Computed values

tetradymite-type Bi2Se2Te, ultrathin sheet, N = 2 layers; HSE06@PBE; conduction band minimum below the vacuum level 4.59 eV
ZrTiN2 (C2/m), neutral Ti vacancy (site 1 of 2), 24-atom cell; DFT-PBE; near-Fermi-level density of states (DOS, window half-width ≈ 0.4 eV) 0.337 states/eV per atom
TiTaMo2Si8 (C222, no. 21), neutral V_Mo defect, cell size N_atoms = 24; DFT-PBEsol; near-Fermi-level density of states (DOS, window half-width ≈ 0.4 eV) 0.334 states/eV per atom
AlB2-type titanium diboride, neutral V_Ti defect, cell size N_atoms = 24; DFT (LDA); near-Fermi-level density of states (DOS, window half-width ≈ 0.4 eV) 0.198 states/eV per atom
Zn2Sn3O8 (P6_3mc, no. 186), neutral V_Zn defect (4-fold site), 26-atom supercell, elemental reference states; DFT-r2SCAN; defect formation enthalpy ΔHf 6.10 eV
HfSn5C6 (P31m); PET-MAD-S 1.6 (machine-learned potential); Debye temperature from elastic wave velocities 422.2 K
Na2Zn (I4/mcm, no. 140), (101)-oriented surface, thickness t = 9.0 Å; DFT-r2SCAN (remark: doubtful); near-Fermi-level density of states (DOS, window half-width ≈ 0.2 eV) 0.548 states/eV per atom
orthorhombic palladium disulfide, ultrathin sheet, 1-layer-thick film; DFT-r2SCAN; VBM depth below vacuum 5.81 eV
HfGeO4 (Cmmm), (100) surface, 9.7 Å film; DFT (LDA); conduction band minimum below the vacuum level 7.25 eV
Ge2Si (C2/m, no. 12), (100)-oriented surface, hydrogen-terminated film, 5.9 Å thick; DFT-r2SCAN; conduction band minimum below the vacuum level 2.95 eV
t-hafnium oxide, Ta_Hf defect, substituted fraction x = 1/8; RPBE (remark: doubtful: it includes the strain energy of another functional's geometry); energy of substitution 3.41 eV
HfTiNbN3 (Imm2, no. 44), neutral V_Hf defect, cell size N_atoms = 30; DFT-PBEsol; near-Fermi-level density of states (DOS, window half-width ≈ 0.4 eV) 0.357 states/eV per atom
ordered Cd0.75Zn0.25Te0.5Se0.5 (Cmm2, no. 35); RPBE; calculated band gap Eg 0.60 eV
2H-aluminum nitride, (10-10)-oriented surface, thickness t = 10.8 Å; DFT-PBE; mean nearest-neighbour distance 1.850 Å; distance between the top and bottom atomic planes of the slab 8.945 Å; separation of the closest pair of atoms 1.775 Å
Pb5S3Se2 (R-3m), (11-20) surface, 4.2 Å film; DFT-r2SCAN; E_surf 0.22 J/m²
fcc ytterbium, (001)-oriented surface, thickness t = 10.7 Å; LAK (remark: 4f levels left out); calculated band gap Eg 0.00 eV [measured: bulk Yb (Fm-3m): band gap = 0 eV (a metal, no gap)]
Nb2CN (R-3m, no. 166), (11-20)-oriented surface, thickness t = 4.7 Å; DFT-PBEsol; E_surf 3.04 J/m²
TaSiC2 (R3m, no. 160), (11-20)-oriented surface, thickness t = 4.8 Å; DFT-PBEsol; near-Fermi-level density of states (DOS, window half-width ≈ 0.2 eV) 0.286 states/eV per atom
HfC, (110) film, about 14 Å thick, with Nb for the outermost Hf; DFT-PBEsol (remark: doubtful); near-Fermi-level density of states (DOS, window half-width ≈ 0.2 eV) 0.330 states/eV per atom
L11 NiCu, (11-20)-oriented surface, thickness t = 7.4 Å; optB86b-vdW (remark: doubtful); total magnetic moment per atom 0.19 μB/atom
Ge2SbAsTe5 (P3m1, no. 156), neutral V_Te defect (next to 3 Ge and 3 Sb), 36-atom supercell, elemental reference states; DFT (LDA) (remark: doubtful: it includes the strain energy of another functional's geometry); defect formation enthalpy ΔHf 2.26 eV
K2AlF5 (P4/mmm); PET-MAD-S 1.6 (machine-learned potential); C44 15.84 GPa; Hill-averaged Poisson ratio 0.243; isotropic aggregate VP 5.050 km/s; transverse elastic wave velocity in the polycrystal 2.944 km/s; Debye temperature from elastic wave velocities 385.6 K
3R-silver aluminate, Mg_Al defect, substituted fraction x = 1/7; B3LYP; calculated HOMO-LUMO gap 0.000 eV
wurtzite InAs (P63mc), (11-20) surface, 12.9 Å film; DFT-PBEsol; E_surf 0.48 J/m² [measured: InAs (F-43m): surface energy = 0.43 J/m² (single crystal, (110) face, indentation)]
GeSiO4 (Cmmm), (100) surface, 6.1 Å film; rSCAN; VBM depth below vacuum 8.68 eV
ordered GaP0.5Sb0.5 (R3m, no. 160), (11-20)-oriented surface, thickness t = 4.1 Å; DFT-PBE; mean nearest-neighbour distance 2.405 Å; distance between the top and bottom atomic planes of the slab 2.999 Å; separation of the closest pair of atoms 2.319 Å
Sn3Se2Te (Immm, no. 71), (100)-oriented surface, thickness t = 6.5 Å; PET-OMAD-S (machine-learned potential); E_surf 0.54 J/m²
InAlO3 (Cc); DFT-PBEsol; lattice parameter a 9.815 Å; unit cell dimension b 6.080 Å; length of lattice vector c 5.412 Å; crystallographic density Dx 4.189 g cm⁻³; mean nearest-neighbour distance 1.834 Å; lattice angle β of the conventional cell 111.3 deg
ordered Sn0.375Ge0.625 (Pmc2_1, no. 26), As_Ge defect (site 4 of 5), 5% As-doped; DFT-PBEsol; lattice parameter a 4.272 Å; unit cell dimension b 7.363 Å; length of lattice vector c 13.87 Å; average bond length at the dopant site (4 nearest neighbors) 2.606 Å; relative change in mean atomic volume 0.491 %
Ir3Te4Se4 (P-1, no. 2), neutral Te_Ir defect (site 1 of 3), 33-atom supercell, elemental reference states; PET-OMAD-S (machine-learned potential); defect formation enthalpy ΔHf 1.74 eV
CaTi4P6O24 (R-3), neutral Ti vacancy (site 1 of 2), 35-atom cell; DFT-r2SCAN; calculated largest spacing between adjacent energy levels near the Fermi level 2.252 eV; calculated HOMO-LUMO gap 0.000 eV
WRuO4 (Cmmm, no. 65), (100)-oriented surface, thickness t = 13.5 Å; DFT-PBEsol; near-Fermi-level density of states (DOS, window half-width ≈ 0.2 eV) 0.565 states/eV per atom